DFT results

Crystal  Symmetry  System  Method  Remark  Result
CuLi7  Cmmm, #65  -  HSE  doubtful: it relaxed to a cell whose proportions differ from the given one's by over 8%  formation energy 0.01 eV per atom
Ag2Ga2STe3  Pm  P1 order with 50% unlike pairs  DFT-LDA  doubtful: it includes the strain energy of another functional's geometry  formation energy -0.13 eV per atom
Al2CoIr  P4/mmm, #123  on the lattice of IrCoGa2  r²SCAN  -  magnetic moment 0.11 μB per atom
CdMg2S4Zn  P3m1, #156  P3m1 order with 30% unlike pairs  GGA-PBEsol  -  energy relative to the P3m1 order with 20% unlike pairs 0.148 meV/atom